First-principles data

the reaction Ru(acac)2(CO)2* → Ru(acac)2(CO)* + CO* on Ru(10-15), acac: acetylacetonate by harmonic transition-state theory on r2SCAN+rVV10//rev-vdW-DF2 (remark: the same calculation in rev-vdW-DF2 missed its lab check on barriers; no saddle, as the path falls straight to the products) -> lg(k_fwd/s⁻¹) at 200 °C 12.4, lg(k_fwd/s⁻¹) at 300 °C 12.4, lg(k_fwd/s⁻¹) at 400 °C 12.4, lg(k_rev/s⁻¹) at 300 °C, site-normalised, unit coverages -11.3, log10 of the reactive sticking probability at 300 °C 0.0
the reaction MoO(CH2CHCH2)* → Mo(CH2CHCH2)* + O* on Mo(111) by harmonic transition-state theory on RPBE//rev-vdW-DF2 -> lg(k_fwd/s⁻¹) at 200 °C 7.8, lg(k_fwd/s⁻¹) at 300 °C 8.8, lg(k_fwd/s⁻¹) at 400 °C 9.6, lg(k_rev/s⁻¹) at 300 °C, site-normalised, unit coverages 9.0
surface step CH3C(O)CHCCCH* + O* → CH2C(O)CHCCCH* + OH* on the (100) face of rhodium by harmonic transition-state theory on r2SCAN+rVV10//rev-vdW-DF2 (remark: the same calculation in rev-vdW-DF2 missed its lab check on barriers) -> log10 of the site-normalized forward rate constant in s⁻¹ at unit coverages, 200 °C 3.9, log10 of the site-normalized forward rate constant in s⁻¹ at unit coverages, 300 °C 5.3, log10 of the site-normalized forward rate constant in s⁻¹ at unit coverages, 400 °C 6.3, lg(k_rev/s⁻¹) at 300 °C, site-normalised, unit coverages 3.8
dissociation of adsorbed CH3CH(CH3)OH into adsorbed CH3CH(CH3)O and H on Ir(111) with 1.9 preadsorbed Cp ligands per nm², surface cell area 1.61 nm² by harmonic transition-state theory on RPBE//rev-vdW-DF2 (remark: the layer has a lower arrangement that the search missed; may be too fast, as any rise to the separated fragments isn't counted; the reactant is unbound in this method, so this means little) -> lg(k_fwd/s⁻¹) at 200 °C 7.1, lg(k_fwd/s⁻¹) at 300 °C 8.0, lg(k_fwd/s⁻¹) at 400 °C 8.6
elementary step MoI4(ads) + H(ads) → MoI3(ads) + HI(ads) on Si-terminated Mo3Si(110) at a precoverage of 14.8 H nm⁻², surface cell area 1.35 nm² by harmonic transition-state theory on optB88-vdW//rev-vdW-DF2 (remark: the same calculation in rev-vdW-DF2 missed its lab check on clean surfaces' barriers; the layer rearranges into a higher form than its reference, and a lower one may exist; an adsorbed state may be short-lived; the barrier may be far too high, as the path may not begin at the reactant's lowest pose; only an estimate, as no saddle converged; may be too fast, as any rise to the separated fragments isn't counted) -> log10 of the site-normalized forward rate constant in s⁻¹ at unit coverages, 200 °C -12.2, log10 of the site-normalized forward rate constant in s⁻¹ at unit coverages, 300 °C -7.6, log10 of the site-normalized forward rate constant in s⁻¹ at unit coverages, 400 °C -4.4
reaction Ru(C6H6)(chd)* → Ru(cyclo[CH2CHCHCHCHCH])(C6H6)* + H* on Al-terminated RuAl(100) precovered with 14.9 Al per nm², 1.61 nm² cell, chd: 1,3-cyclohexadiene by harmonic transition-state theory on rev-vdW-DF2 (remark: this method missed its lab check on clean surfaces' barriers; the barrier may be too high, as the path starts above the reactants' lowest state; the layer is metastable; the barrier may be too low, as DFT didn't follow the whole path; may be too fast, as any rise to the separated fragments isn't counted) -> lg(k_fwd/s⁻¹) at 200 °C 4.2, lg(k_fwd/s⁻¹) at 300 °C 5.4, lg(k_fwd/s⁻¹) at 400 °C 6.4, log10 of the reactive sticking probability at 300 °C -4.8
elementary step SiClI3* → SiI3* + Cl* at the Co/Si-terminated (110) surface of CoSi2 by harmonic transition-state theory on RPBE//rev-vdW-DF2 (remark: a lower path, on which other bonds change too, may exist; the reactant is unbound in this method, so this means little) -> lg(k_fwd/s⁻¹) at 200 °C 8.1, lg(k_fwd/s⁻¹) at 300 °C 9.0, lg(k_fwd/s⁻¹) at 400 °C 9.6